DFT results

## gas-phase dissociation InCl(OtBu) → In(OtBu) + Cl
PBE0-D3(BJ)//ωB97X-D3(BJ) results
remark: not checked against measurements
energy required to break the bond at T = 0 K: 2.14 eV

## the gas-phase dissociation TaEtCl4 → TaCl4 + C2H5
ωB97M-V//ωB97X-D3(BJ) results
remark: not checked against measurements
energy required to break the bond at T = 0 K: 2.16 eV

## homolytic cleavage of the Mo–F bond in gaseous MoF
ωB97M-V//ωB97X-D3(BJ) results
remark: not checked against measurements
energy required to break the bond at T = 0 K: 4.86 eV

## Ge(OH)<sub>2</sub> → Ge(OH) + OH (gas phase)
r2SCAN-D4//ωB97X-D3(BJ) results
remark: not checked against measurements
energy required to break the bond at T = 0 K: 4.46 eV

## gas-phase dissociation Mo(tBu)F5 → MoF5 + tBu
ωB97M-V//ωB97X-D3(BJ) results
remark: not checked against measurements
energy required to break the bond at T = 0 K: 0.88 eV

## gas-phase dissociation MoCp2(OH) → MoCp2 + OH
ωB97M-V//ωB97X-D3(BJ) results
remark: not checked against measurements
energy required to break the bond at T = 0 K: 3.13 eV

## removal of one bromine atom from an isolated CH<sub>2</sub>Br<sub>2</sub> molecule to leave CH<sub>2</sub>Br
B2GP-PLYP-D3(BJ)//ωB97X-D3(BJ) results
remark: not checked against measurements
energy required to break the bond at T = 0 K: 2.68 eV

## removal of one chlorine atom from an isolated RuFCl<sub>2</sub> molecule to leave RuFCl
B2GP-PLYP-D3(BJ)//ωB97X-D3(BJ) results
remark: not checked against measurements; an electronic state is unsure
energy required to break the bond at T = 0 K: 2.32 eV

## the gas-phase dissociation AlCp → Al + Cp
CCSD(T)//ωB97X-D3(BJ) results
remark: not checked against measurements
energy required to break the bond at T = 0 K: 4.01 eV

## removal of one hydrogen atom from an isolated CH<sub>2</sub>SH molecule to leave H<sub>2</sub>CS, parent molecule: sulfanylmethyl radical
r2SCAN-D4//ωB97X-D3(BJ) results
remark: not checked against measurements
energy required to break the bond at T = 0 K: 2.09 eV

## gas-phase dissociation HfH(iPr)3 → Hf(iPr)3 + H
r2SCAN-D4//ωB97X-D3(BJ) results
remark: not checked against measurements
energy required to break the bond at T = 0 K: 3.48 eV

## removal of one fluorine atom from an isolated TaFCl<sub>4</sub> molecule to leave TaCl<sub>4</sub>
r2SCAN-D4//ωB97X-D3(BJ) results
remark: not checked against measurements
energy required to break the bond at T = 0 K: 5.51 eV

## removal of one bromine atom from an isolated NCl<sub>2</sub>Br molecule to leave NCl<sub>2</sub>
r2SCAN-D4//ωB97X-D3(BJ) results
remark: not checked against measurements
energy required to break the bond at T = 0 K: 0.89 eV

## gas-phase dissociation Hf(NMe2)3(OiPr) → Hf(NMe2)3 + OiPr
B2GP-PLYP-D3(BJ)//ωB97X-D3(BJ) results
remark: not checked against measurements
energy required to break the bond at T = 0 K: 5.49 eV

## the gas-phase dissociation GeH3Me → GeH2Me + H
PBE0-D3(BJ)//ωB97X-D3(BJ) results
remark: not checked against measurements
energy required to break the bond at T = 0 K: 3.47 eV

## removal of one hydrogen atom from an isolated SiHFClBr molecule to leave SiFClBr
PBE0-D3(BJ)//ωB97X-D3(BJ) results
remark: not checked against measurements
energy required to break the bond at T = 0 K: 3.73 eV

## removal of one hydrogen atom from an isolated GaH<sub>2</sub> molecule to leave GaH
CCSD(T)//ωB97X-D3(BJ) results
remark: not checked against measurements
energy required to break the bond at T = 0 K: 1.63 eV

## gas-phase dissociation Si2Me6 → SiMe2(SiMe3) + CH3
CCSD(T)//ωB97X-D3(BJ) results
remark: not checked against measurements
energy required to break the bond at T = 0 K: 3.74 eV

## removal of one chlorine atom from an isolated MoF<sub>2</sub>Cl<sub>3</sub> molecule to leave MoF<sub>2</sub>Cl<sub>2</sub>
r2SCAN-D4//ωB97X-D3(BJ) results
remark: not checked against measurements
energy required to break the bond at T = 0 K: 2.60 eV

## gas-phase dissociation ZnCl(acac) → ZnCl + acac, acac: acetylacetonato
r2SCAN-D4//ωB97X-D3(BJ) results
remark: not checked against measurements
energy required to break the bond at T = 0 K: 4.07 eV

## gas-phase dissociation Si(NMe2)2 → Si(NMe2) + NMe2
PBE0-D3(BJ)//ωB97X-D3(BJ) results
remark: not checked against measurements
energy required to break the bond at T = 0 K: 3.37 eV

## gas-phase dissociation WOCl4(OMe2) → WOCl4 + Me2O
B2GP-PLYP-D3(BJ)//ωB97X-D3(BJ) results
remark: not checked against measurements
energy required to break the bond at T = 0 K: 0.81 eV

## gas-phase dissociation TiCl2(OEt) → TiCl(OEt) + Cl
r2SCAN-D4//ωB97X-D3(BJ) results
remark: not checked against measurements
energy required to break the bond at T = 0 K: 4.89 eV

## the gas-phase dissociation InCl2(NC4H8) → InCl2 + NC4H8, ligand: pyrrolidino
ωB97M-V//ωB97X-D3(BJ) results
remark: not checked against measurements
energy required to break the bond at T = 0 K: 2.32 eV